[r2SCAN+U] Sm2LuMnO6 (samarium lutetium manganese oxide) (No. 14): G = 70 GPa, modulus of elasticity = 180 GPa